DFT results

trigonal tellurium, +1% strain along [11̄00], no Poisson relaxation
functional: PBE+D3(BJ)
strain energy: 0.527 meV per atom
uniaxial tensile stress (negative in compression): 0.512 GPa

Cd1 O3 Zn2 [I4̄m2], (001) biaxial strain, ε∥ = +1.5%, ε⊥ = 0
functional: PET-MAD-S 1.6+D3(BJ) (machine-learned potential)
strain energy: 4.890 meV per atom
⟨σ∥⟩ (tension positive): 3.893 GPa

Hf1 Se2 Te2 Ti1, freestanding sheet, uniaxial Δa/a0 = +1.5%, with a the shortest lattice vector
functional: PBE
strain energy: 0.965 meV per atom
σ2D (uniaxial, tensile positive): 0.710 N/m

Ga1 In1 N3 Sc1 [Cm], ε_biax = -0.8% in the (100) plane
functional: PET-OMAD-S (machine-learned potential)
strain energy: 1.272 meV per atom
⟨σ∥⟩ (tension positive): -1.907 GPa

Ca3 F8 Mg1 [Cmmm], ε_biax = -2% in the (010) plane
functional: PBEsol
strain energy: 6.791 meV per atom
⟨σ∥⟩ (tension positive): -4.407 GPa

Ge1 O4 Si1 [Cmmm], ε_biax = -1% in the (100) plane
functional: PBEsol
strain energy: 4.094 meV per atom
⟨σ∥⟩ (tension positive): -7.215 GPa

Bi6 Se5 Te1 [P3m1], (0001) biaxial strain, ε∥ = -1.5%, ε⊥ = 0
functional: PBE+D3
strain energy: 4.656 meV per atom
⟨σ∥⟩ (tension positive): -1.668 GPa

As1 I1 Ir1, freestanding sheet, -3% equibiaxial in-plane strain
functional: PET-OMat-S (machine-learned potential)
strain energy: 15.55 meV per atom
mean in-plane 2D stress (positive = tensile): -1.833 N/m

Al4Se3S [P3m1], -1.5% biaxial strain in the (0001) plane
functional: PBE+D3(BJ)
strain energy: 4.183 meV per atom
⟨σ∥⟩ (tension positive): -1.884 GPa

N4 P1 Sc4 Ti1 [Cm], ε_biax = -1.5% in the (100) plane
functional: MACE-MPA-0 (machine-learned potential)
strain energy: 5.731 meV per atom
⟨σ∥⟩ (tension positive): -5.149 GPa

Al1 C6 Ta8 Ti1 [P6̄m2], -2% uniaxial strain parallel to [112̄0]
functional: PET-OMat-S (machine-learned potential)
strain energy: 5.622 meV per atom
uniaxial tensile stress (negative in compression): -7.093 GPa

Ba2 O6 Ti1 Zr1 [Fm3̄m], ε_biax = +1.5% in the (001) plane
functional: PET-OMAD-S+D3(BJ) (machine-learned potential)
strain energy: 6.288 meV per atom
⟨σ∥⟩ (tension positive): 4.939 GPa